compound & theory & remark & result \\
\hline
largely disordered Zn on amorphous HfSiO4 with 7 O/nm² between them & r2SCAN with HSE06 band edges & a learned potential made the glass; doubtful & p-type SBH 4.214 eV \\
IrNb on a SiO₂ substrate & r2SCAN with HSE06 band edges & a learned potential made the glass; doubtful & p-type SBH 5.243 eV \\
crystalline Pt₃W on a HfO₂ substrate, with 4.5 O/nm² at the interface & r2SCAN with HSE06 band edges & a learned potential made the glass; doubtful & p-type SBH 2.594 eV \\
crystalline TiC on a ZrO₂ substrate, with 7 O/nm² at the interface & r2SCAN with HSE06 band edges & a learned potential made the glass; doubtful & p-type SBH 4.199 eV \\
Ta₀.₉In₀.₁O₂.₄/GaN insulator-semiconductor interface & r2SCAN with hybrid band edges & a learned potential made the glass & valence band offset (VBO, hole barrier) 1.043 eV \\
FeNb on a HfO₂ substrate & r2SCAN with HSE06 band edges & a learned potential made the glass; doubtful & p-type SBH 4.147 eV \\
crystalline Zr₃Hf on a ZrO₂ substrate, with 7 O/nm² at the interface & r2SCAN with HSE06 band edges & a learned potential made the glass; doubtful & p-type SBH 4.30 eV \\
Zn₀.₉Ge₀.₁O₁.₁/GaN insulator-semiconductor interface & r2SCAN with hybrid band edges & a learned potential made the glass & valence band offset (VBO, hole barrier) 0.496 eV \\
1L-PbI₂ in contact with Rh(110) & r2SCAN+rVV10 with HSE06 band edges & the sheet didn't stay whole; this method failed a lab check: a barrier's change between two contacts, against spectra & p-type SBH 1.652 eV \\
IrNi on a SiO₂ substrate & r2SCAN with HSE06 band edges & a learned potential made the glass; doubtful & p-type SBH 4.627 eV \\
Y₃Os on a ZrO₂ substrate & r2SCAN with HSE06 band edges & a learned potential made the glass; doubtful & p-type SBH 4.371 eV \\
Ga₀.₉Zr₀.₁O₁.₅₅/GaN insulator-semiconductor interface & r2SCAN with hybrid band edges & a learned potential made the glass & valence band offset (VBO, hole barrier) 1.357 eV \\